{"compound": "a free-standing (111) film of 6 cation layers cut from polar orthorhombic (Pca21) Hf0.5Zr0.5O2", "system": "polar axis c, Hf and Zr in alternate planes, bare", "method": "r²SCAN+rVV10", "remark": "not checked against measurements; the k-mesh can miss a band edge", "electron affinity from the bulk CBM at the positive polar surface [eV]": 1.60, "bulk-referenced electron affinity (negative polarization face) [eV]": 3.90}